Compound & Space group & System & Functional & Calculated energy gap [eV] \\
\hline
NbW$_{2}$Se$_{6}$ & #8 & - & optB86b-vdW & 0.00 \\
Y4Ag3Zn & P4/mmm & +1% biaxial strain in the (001) plane & LDA & 0.00 \\
Cd4OS3 & Pmn21 & -3% uniaxial strain along [100] & HSE06 & 1.69 \\
In$_{3}$Al$_{2}$BP$_{6}$ & #156 & pressure: 1.5 GPa & r2SCAN0 & 1.40 \\